Calculated properties

1. Cu (111) grown on Cu2GeSe3 (010): r2SCAN+rVV10 (remark: this method failed a lab check: work of separation) interfacial work of separation 1.69 J/m²
2. AgYTe2 (100) grown on monoclinic ZrO2 (111): r2SCAN+rVV10 interfacial work of separation 0.625 J/m², shortest nearest-neighbour distance across the interface 2.11 Å, interfacial dipole 1.28 eV